First-principles data

| Crystal | Symmetry | Case | Method | Remark | Result |
|---|---|---|---|---|---|
| SrGeF | R3̄m, rhombohedral | - | PBEsol | - | hole effective mass (harmonic mean over directions) 0.969 m_0; Voigt–Reuss–Hill shear modulus 36.25 GPa; Hill Young's modulus E_H 90.41 GPa; c11 112.4 GPa; c12 41.43 GPa |
| Cs₂K₄IBr₅ | Cmmm, orthorhombic | - | r2SCAN | doubtful | hole effective mass (harmonic mean over directions) 1.072 m_0 |
| AcFBrI | R3m, rhombohedral | - | r²SCAN+D3(BJ) | doubtful | hole effective mass (harmonic mean over directions) 0.994 m_0 |
| barium indate (Ba₂In₂O₅) | C2/m, monoclinic | - | WC | doubtful | hole effective mass (harmonic mean over directions) 1.371 m_0 |
| Ca₅MgS₆ | C2/m, monoclinic | - | PBEsol | - | hole effective mass (harmonic mean over directions) 0.479 m_0; Voigt–Reuss–Hill shear modulus 42.09 GPa; Hill Young's modulus E_H 103.4 GPa; Poisson's ratio from the Hill-averaged bulk and shear moduli 0.229; v_L (polycrystal) 6.683 km s⁻¹ |
| CsKMg2Sb2 | P4mm | - | BEEF-vdW | - | hole effective mass (harmonic mean over directions) 0.522 m_0; Voigt–Reuss–Hill shear modulus 10.79 GPa; Hill Young's modulus E_H 26.68 GPa; c11 45.95 GPa; c12 6.30 GPa; c13 9.85 GPa |
| germanium diiodide (GeI₂) | P6₃mc, hexagonal | freestanding sheet, 1 layer | rVV10 | - | hole effective mass (harmonic mean over directions) 0.886 m_0 |
| InGaSe₂ | Pmma, orthorhombic | freestanding sheet, 2 layers | LDA | - | hole effective mass (harmonic mean over directions) 2.522 m_0 |
| MgBePb₂P₄ | I4̄, tetragonal | - | r2SCAN | - | hole effective mass (harmonic mean over directions) 0.172 m_0; Voigt–Reuss–Hill shear modulus 33.62 GPa; Hill Young's modulus E_H 85.39 GPa; c11 88.02 GPa; c12 47.94 GPa; c13 46.38 GPa |
| MgCd₂ZnS₄ | R3m, rhombohedral | - | PBEsol | - | hole effective mass (harmonic mean over directions) 0.425 m_0; Voigt–Reuss–Hill shear modulus 19.85 GPa; Hill Young's modulus E_H 53.90 GPa; c11 93.41 GPa; c12 47.39 GPa |
| Zr4Au4AlGa3 | P-43m | - | HSE06 | - | hole effective mass (harmonic mean over directions) 0.472 m_0; Voigt–Reuss–Hill shear modulus 59.28 GPa; Hill Young's modulus E_H 154.2 GPa; mixing enthalpy with respect to F4̄3m ZrAuGa and F4̄3m ZrAuAl -0.260 meV/atom; Poisson's ratio from the Hill-averaged bulk and shear moduli 0.301; v_L (polycrystal) 4.709 km s⁻¹ |
| Sc₂S₂BrI | Pmm2, orthorhombic | freestanding sheet, 2 layers | LDA | - | hole effective mass (harmonic mean over directions) 0.338 m_0 |
| HfZr2S6 | P-31m | - | r²SCAN+D3(BJ) | - | hole effective mass (harmonic mean over directions) 0.793 m_0 |
| Mg₃S₂Se | Cm, monoclinic | - | HSEsol | - | hole effective mass (harmonic mean over directions) 0.655 m_0 |
| InGa₂AlO₆ | R3̄, rhombohedral | - | r2SCAN | - | hole effective mass (harmonic mean over directions) 1.881 m_0 |
| Rb₂KCu₃As₂ | R3̄m, rhombohedral | - | PBEsol | - | hole effective mass (harmonic mean over directions) 1.010 m_0; Voigt–Reuss–Hill shear modulus 8.91 GPa; Hill Young's modulus E_H 23.91 GPa; c11 40.94 GPa; c12 12.94 GPa; c13 18.26 GPa |
| In₃P₂Sb | Cmc2₁, orthorhombic | - | r2SCAN | - | hole effective mass (harmonic mean over directions) 0.102 m_0 |
| SrPb₂Te₂Se | C2/m, monoclinic | - | r2SCAN | - | hole effective mass (harmonic mean over directions) 0.331 m_0; mixing enthalpy with respect to P3̄m1 SrPb₂Te₃ and P3̄m1 SrPb₂Se₃ 7.033 meV/atom |
| In7GaSe5S3 | Pm | sheet, 1 layer | r²SCAN+rVV10 | - | hole effective mass (harmonic mean over directions) 4.152 m_0 |
| Ba₂MgAsSb | Cmc2₁, orthorhombic | - | r2SCAN | - | hole effective mass (harmonic mean over directions) 0.374 m_0 |
| Bi₃InTe₆ | Cmc2₁, orthorhombic | - | SCAN+rVV10 | doubtful: the gap is so narrow that the bands may be inverted | hole effective mass (harmonic mean over directions) 0.319 m_0 |
| YTaN₂O | Pnma, orthorhombic | - | r²SCAN+rVV10 | - | hole effective mass (harmonic mean over directions) 0.324 m_0 |
| Hf₄TeS₃H₄Br₄ | R3m, rhombohedral | - | r²SCAN+D3(BJ) | - | hole effective mass (harmonic mean over directions) 0.756 m_0; mixing enthalpy with respect to R3m HfSHBr and R3m HfTeHBr 4.739 meV/atom |
| Mg₃ZnW₄O₁₆ | C2, monoclinic | - | PBEsol | - | hole effective mass (harmonic mean over directions) 2.393 m_0; mixing enthalpy with respect to P2/c ZnWO₄ and P2/c MgWO₄ -0.325 meV/atom |